First-principles data

We ran DFT (r2SCAN) on ordered Rb₀.₅K₀.₅AlSi in P4mm, #99 and found that its calculated band gap is 0.00 eV.

We ran hybrid DFT (HSE06) on KHgScCl₆ in P-31c, #163 and found that its calculated band gap is 4.12 eV.

We ran hybrid DFT (HSE06) on Cs2TlRhBr6 in Fm-3m and found that its calculated band gap is 2.06 eV.

When V₂OF₈ in P2/c, #13 is calculated with hybrid DFT (HSE06), the calculated band gap is 4.04 eV.

We ran DFT (r2SCAN) on Zr₂Mn in P-3m1, #164 and found that its calculated band gap is 0.00 eV.

When Sr₆Bi₃Sb in P2₁/c, #14 is calculated with hybrid DFT (HSE06), the calculated band gap is 0.88 eV.

We ran GW (G0W0@r2SCAN) on ordered GeSe₀.₅S₁.₅ in Cm, #8 and found that its calculated band gap is 3.40 eV.

We ran hybrid DFT (HSE06) on K₂Ba₃Br₈ in Cmmm, #65 and found that its calculated band gap is 5.14 eV.

We ran DFT (r2SCAN) on Ag3PdF7 in Cm and found that its calculated band gap is 0.83 eV.

We ran hybrid DFT (HSE06) on Ba₂SrRuO₆ in I4/m, #87 and found that its calculated band gap is 0.60 eV.

We ran r2SCAN+rVV10 on Ag5Br7 in P-1 and found that its calculated band gap is 0.00 eV.

When KPuO₃Cl in P2₁/m, #11 is calculated with hybrid DFT (HSE06), the calculated band gap is 2.85 eV.